Simulation summary

r²SCAN predicts that an O-containing N vacancy near the interface of a SiO$_2$ layer on Si$_3$N$_4$ (at a depth of 0.7 Å in amorphous Si$_3$N$_4$ from interface 1) (remark: one site in one model; the glass itself may hold the carrier; the same calculation in HSE06 missed its lab check) has an E(+1/-1) − E$_V$, with E$_V$ of amorphous Si$_3$N$_4$ of 2.60 eV.